First-principles data

Formula  System  Functional  Remark  Result
cluster of 5 Sn atoms on a MoTe2 monolayer  lowest-energy flat-lying configuration  r2SCAN+rVV10  -  closest Sn···Sn contact within the cluster 2.88 Å; d_min(Te_surf) 3.07 Å; qB(cluster) 0.27 e; net spin magnetisation of the cluster by Hirshfeld partitioning 0.0 μ_B; E_adh (vs. isolated cluster at its as-adsorbed geometry, positive if bound) 1.38 eV
cluster of 4 Sn atoms on the bare NiAl(110) surface  lowest-energy 3D or upright configuration  r2SCAN+rVV10  -  closest Sn···Sn contact within the cluster 2.90 Å; d_min(Ni_surf) 2.48 Å; qB(cluster) 0.02 e; net spin magnetisation of the cluster by Hirshfeld partitioning 0.0 μ_B; E_adh (vs. isolated cluster at its as-adsorbed geometry, positive if bound) 7.39 eV
Sn_6/C54-TiSi2(001) (bare)  lowest-energy flat-lying configuration  r2SCAN+rVV10  the thin slab distorts; the surface is metastable, as it has a lower form  closest Sn···Sn contact within the cluster 2.98 Å; d_min(Si_surf) 2.60 Å; qB(cluster) -0.27 e; net spin magnetisation of the cluster by Hirshfeld partitioning 0.0 μ_B; E_adh (vs. isolated cluster at its as-adsorbed geometry, positive if bound) 15.01 eV
cluster of 6 Sn atoms on the bare ZrN(100) surface  lowest-energy 3D or upright configuration  r2SCAN+rVV10  -  closest Sn···Sn contact within the cluster 2.81 Å; d_min(N_surf) 2.24 Å; qB(cluster) -1.26 e; net spin magnetisation of the cluster by Hirshfeld partitioning 0.0 μ_B; E_adh (vs. isolated cluster at its as-adsorbed geometry, positive if bound) 11.53 eV